r2SCAN + SOC run on Ba₂PdTiO₆ (Fm-3m), free holes (remark: The undoped crystal's own electrons and holes change the coefficient by 10 μV/K or more up to 10¹⁹ per cm³ at 600 K and up to 10²⁰ at 900 K, and the second set's often at heavier doping and lower temperature too. Those values, of which some even have their sign reversed, hang on the gap, and on giving electrons and holes the same relaxation time. r2SCAN usually makes a gap too narrow. HSE06 gives these bands a gap of 2.05 eV) finished: 900 K Seebeck coefficient when doped to 1e+18 carriers per cubic centimeter = -416 uV/K, 900 K Seebeck coefficient when doped to 1e+19 carriers per cubic centimeter = -205 uV/K, 900 K Seebeck coefficient when doped to 1e+20 carriers per cubic centimeter = 447 uV/K, 900 K Seebeck coefficient when doped to 1e+21 carriers per cubic centimeter = 293 uV/K
DFT-r2SCAN run on sodium tellurate (Pbcn) finished: distance to the convex hull = 0.0 meV per atom, E_coh = 3.81 eV per atom, mass density = 4.34 g/cm³, DFT+SOC formation energy = -1.545 eV per atom [experiment: density 4.28 g/cm³ (orthorhombic, measured density); Na2TeO4 (phase not stated): formation enthalpy -313 kcal/mol, or -1.94 eV/atom (298 K)]
r2SCAN+rVV10 run on K₂NaInAs₂ (Ibam) finished: per-axis rms displacement of K atoms from equilibrium at 0 K = 0.068 Å, per-axis rms displacement of Na atoms from equilibrium at 0 K = 0.069 Å, per-axis rms displacement of In atoms from equilibrium at 0 K = 0.041 Å, per-axis rms displacement of As atoms from equilibrium at 0 K = 0.047 Å
r2SCAN + SOC run on Ruddlesden-Popper SrSm₂Al₂O₇, free holes finished: 300 K Seebeck coefficient when doped to 1e+18 carriers per cubic centimeter = 624 uV/K, 300 K Seebeck coefficient when doped to 1e+19 carriers per cubic centimeter = 426 uV/K, 300 K Seebeck coefficient when doped to 1e+20 carriers per cubic centimeter = 232 uV/K, 300 K Seebeck coefficient when doped to 1e+21 carriers per cubic centimeter = 84 uV/K